Task: estimate the HSE06-D3(BJ)//r²SCAN+rVV10 result for the reaction [C6H4N3]* + MoO2Cl2 → Cl* + [C6H4N3]MoO2Cl at a full inhibitor layer of benzotriazole (bound by benzotriazole + NH2* → C6H4N3* + NH3; 3.4 per nm²) on amorphous Si$_{3}$N$_{4}$, surface groups: 4.3 NH$_{2}$/nm² + 4.3 NH/nm² (1.16 nm² supercell) (remark: not checked against measurements; its edge-sharing tetrahedra may be unusually reactive; one patch of a glass that a learned potential made; the slab has a lower form).
Answer: energy change of reaction from isolated reactants to adsorbed products 0.22 eV and reaction energy from the separated reactants to the separated products 0.87 eV

Task: estimate the r2SCAN result for tetragonal (P42/nmc) Hf0.75Zr0.25O2 with Sr on 3.12% of the cation sites and compensating vacancies on 1.56% of the O sites (stress-free, one quasi-random Hf23Zr8SrO63 cell) (remark: not checked against measurements; the tetragonal cell is distorted, and is tetragonal only on average).
Answer: ε$_{∞}$ (mean) 4.77

Q: What does ωB97M-V//ωB97X-D3(BJ) give for the TaF$_{2}$ + H⁺ + 2e⁻ channel in the electron ionization of gas-phase TaHF$_{2}$ (remark: not checked against measurements; a ground state's spin is unsure)?
A: The thermochemical threshold at 0 K is 16.69 eV.

Task: estimate the LDA on r²SCAN+rVV10 geometries result for an unsupported (010) nanosheet comprising 6 cationic layers of orthorhombic Pca21-Hf$_{0.5}$Zr$_{0.5}$O$_{2}$ (P along c, Hf and Zr ordered on alternate planes, 1 NH substituted for as many O per 27 Å² on each face) (remark: not checked against measurements; sensitive to the arrangement of H).
Answer: size of the vacuum-level shift from one face to the other 0.02 eV

Q: What does transition-state theory on optB88-vdW//r²SCAN+rVV10 give for the reaction Hf(NMe2)4 → HfC8H24N4(H)* (in which the surface's O-H bond parts, with what it took from the surface in brackets; Hf(NMe2)4 = tetrakis(dimethylamido)hafnium) at a full inhibitor layer of aniline (bound by aniline + OH* → C6H6N* + H2O; 4.2 per nm²) on amorphous HfO$_{2}$ surface bearing 6.7 OH groups per nm² (A = 1.19 nm², P = 10 Pa) (remark: not checked against measurements; a product has no bond to the surface, and might desorb; one patch of a glass that a learned potential made; with estimated vibrations)?
A: The common logarithm of the rate coefficient for the reverse process (per second) at 250 °C is 3.3.

Q: What does transition-state theory on HSE06-D3(BJ)//r²SCAN+rVV10 with a ωB97M-V cluster correction give for the reaction GeH4(g) + H* → GeH3* + H2(g) (exchange with a surface group; the two bonds swap partners) at a surface Si atom on Si(001)-(2×1)-H surface with the in-plane lattice strained +3.0% from its unstrained value (2.51 nm² surface cell) (remark: not checked against measurements; a lower path may exist)?
A: The log rate (base 10, s⁻¹ per free site) with the gas at 1 Torr as the initial state, at 400 °C is -16.0, the log rate (base 10, s⁻¹ per free site) with the gas at 1 Torr as the initial state, at 600 °C is -11.3, the log rate (base 10, s⁻¹ per free site) with the gas at 1 Torr as the initial state, at 800 °C is -8.4, the log rate (base 10, s⁻¹ per free site) with the gas at 1 Torr as the initial state, at 1000 °C is -6.3, the log10 of the rate constant in s⁻¹ from the adsorbed state at 400 °C is -8.8 and the log10 of the rate constant in s⁻¹ from the adsorbed state at 600 °C is -3.9.

Task: estimate the r²SCAN with HSE06 band edges result for Ti on Ga's site in β-Ga2O3 (C2/m) (on the 4i site with 6 O neighbours at a mean 2.00 Å, with the pure elements as reservoirs) (remark: not checked against measurements).
Answer: ΔH$_{f}$ (E$_{F}$ = E$_{VBM}$ + E$_{g}$/2) -4.14 eV and energetically most favorable charge state, Fermi level halfway between VBM and CBM 1 e

Task: estimate the DD-r²SCAN result for Au on Si's site in 4H-SiC (P63mc) (on the hexagonal site of Si, net spin 2 μB at charge +1 and 3 μB at charge 0) (remark: from an extrapolated curve; such barriers missed their lab check, and real ones can be far lower).
Answer: classical thermal barrier for hole capture from the 1D configuration-coordinate model, starting charge state 0 0.16 eV

Task: estimate the r²SCAN on r²SCAN+rVV10 geometries result for a surface O atom (bonded to Si, and to B of the adsorbate; 0.8 Å below the adsorbate-free surface's top heavy atom; one of 2 alike) beside the adsorbed product of the step O-H* + O-BCl2* → (O)2BCl* + HCl (earlier: BCl3 binds at O-H and loses Cl as HCl) on amorphous SiO$_{2}$ bearing 4.1 OH groups per square nanometer (adsorbate coverage of 0.69 per nm²) (remark: one small patch, and a learned potential made the glass; the surface is metastable, as it has a lower form; the product may have lower forms).
Answer: Bader effective charge of oxygen in the ground state -1.61 e, final-state Bader charge of O, including the core-hole charge -0.90 e and max–min spread in initial-state O 1s chemical shifts among like atoms 0.10 eV

Q: What does transition-state theory on optB88-vdW//r²SCAN+rVV10 give for the reaction [C5H7O2]* + Mo(C6H6)2 → [C5H7O2]Mo(C6H6)* + C6H6 at a full inhibitor layer of acetylacetone (enol) (bound by Hacac + OH* → C5H7O2* + H2O; 3.6 per nm²) on amorphous Al$_{2}$O$_{3}$ surface bearing 7.2 OH groups per nm² (A = 1.11 nm², P = 10 Pa) (remark: not checked against measurements; a structure isn't fully relaxed; from a constrained structure, not a true saddle; one patch of a glass that a learned potential made; the slab has a lower form; the top may be a constrained point on the way into the layer; the true top may be higher; with estimated vibrations)?
A: The log10 of the net rate per site in s⁻¹ at 150 °C, for this reaction in the absence of competing ones is -10.6, the log10 of the net rate per site in s⁻¹ at 250 °C, for this reaction in the absence of competing ones is -8.4 and the log10 of the net rate per site in s⁻¹ at 350 °C, for this reaction in the absence of competing ones is -6.9.

Task: estimate the transition-state theory on optB88-vdW//r²SCAN+rVV10 result for bis(cyclopentadienyl)dimethylhafnium adsorbed on a full inhibitor layer of acetic acid (bound by AcOH → C2H3O2* + ½ H2; 7.4 per nm²), less one molecule per cell, on clean (110) surface of tungsten (A = 1.48 nm², P = 10 Pa) (remark: not checked against measurements; with estimated vibrations).
Answer: log10(θ) at adsorption-desorption equilibrium for the intact molecule, 250 °C, reactions ignored -8.9

Q: What does harmonic transition-state theory on rev-vdW-DF2 give for TiBr$_{3}$_ads → TiBr$_{2}$_ads + Br_ads on silicon-terminated TiSi$_{2}$(111) with the C54 structure (remark: this method missed its lab check on barriers)?
A: The log₁₀ of the forward rate constant k$_{f}$ (s⁻¹) at 200 °C is 10.8, the log₁₀ of the forward rate constant k$_{f}$ (s⁻¹) at 300 °C is 11.0, the log₁₀ of the forward rate constant k$_{f}$ (s⁻¹) at 400 °C is 11.2 and the base-10 logarithm of the per-site reverse rate constant in s⁻¹ at 300 °C and unit coverages is 10.7.